Simulation summary

Crystal & System & Functional & Remark & Result \\
\hline
gas-phase reaction PH2(OtBu) → PH2(OH) + Me2C=CH2 & - & ωB97M-V//PBE0-D3(BJ) & not checked against measurements & one-step enthalpic barrier at 298 K 224.4 kJ mol⁻¹; one-step Gibbs energy of the transition state relative to the reactants at 298 K and 1 bar 217 kJ mol⁻¹; one-step Gibbs energy of the transition state relative to the reactants at 500 K and 1 bar 212 kJ mol⁻¹; one-step Gibbs energy of the transition state relative to the reactants at 700 K and 1 bar 208 kJ mol⁻¹ \\
gas-phase reaction Ti(NEtMe)(OMe)3 → TiH(OMe)3 + MeN=CHMe & - & r2SCAN-D4//PBE0-D3(BJ) & not checked against measurements; the saddle lies below the separated products & one-step enthalpic barrier at 298 K 172.8 kJ mol⁻¹ \\
the gas-phase reaction Ir(acac)(cod) → Ir(CH3)(cod) + CH3C(O)CHCO & acac: acetylacetonate, cod: 1,5-cyclooctadiene & rev-vdW-DF2//PBE0-D3(BJ) & the same calculation in ωB97M-V missed its lab check on main-group barriers; the saddle lies below the separated products; a bond opens before this saddle, over an unknown barrier & enthalpy barrier at 298 K for one step 148.1 kJ mol⁻¹ \\
gas-phase reaction between IrCl3 and atomic H yielding IrCl2 and HCl by abstraction & - & ωB97M-V//ωB97X-D3(BJ) & this method missed its lab check on activation energies; strong spin-orbit coupling is left out & enthalpy change from separated reactants to the quartet-path TS at 298 K -159.2 kJ mol⁻¹ \\
gas-phase reaction Ta(NtBu)Et3 → Ta(NtBu)HEt2 + C2H4 & - & PBE0-D3(BJ) & not checked against measurements; the saddle lies below the separated products & one-step enthalpic barrier at 298 K 124.7 kJ mol⁻¹; STS − S_reactants at 298 K and 1 bar, single step -23 J/(mol K) \\
the gas-phase protolysis Al(C2H5)3 + HI → Al(C2H5)2I + C2H6 & - & r2SCAN-D4//ωB97X-D3(BJ) & the same calculation in ωB97M-V missed its lab check on activation energies & ΔH‡(298 K) relative to separated reactants on the singlet surface -23.0 kJ mol⁻¹ \\
the gas-phase reaction Y(OEt)3 + NH3 → Y(NH2)(OEt)2 + EtOH & - & ωB97M-V//PBE0-D3(BJ) & not checked against measurements; the saddle lies below the separated products; the reactants first form a complex; the barrier from the reactants' complex may be much higher & one-step activation enthalpy at 298 K relative to the separated reactants -26.9 kJ mol⁻¹; ΔG‡ (298 K, 1 bar), one step, relative to separated reactants 25 kJ mol⁻¹; ΔG‡ (500 K, 1 bar), one step, relative to separated reactants 60 kJ mol⁻¹; ΔG‡ (700 K, 1 bar), one step, relative to separated reactants 96 kJ mol⁻¹ \\
the gas-phase reaction B(OiPr)3 + HF → BF(OiPr)2 + iPrOH & - & ωB97M-V//PBE0-D3(BJ) & not checked against measurements; the barrier from the reactants' complex may be much higher & one-step activation enthalpy at 298 K relative to the separated reactants 62.2 kJ mol⁻¹; ΔG‡ (298 K, 1 bar), one step, relative to separated reactants 105 kJ mol⁻¹; ΔG‡ (500 K, 1 bar), one step, relative to separated reactants 134 kJ mol⁻¹; ΔG‡ (700 K, 1 bar), one step, relative to separated reactants 164 kJ mol⁻¹ \\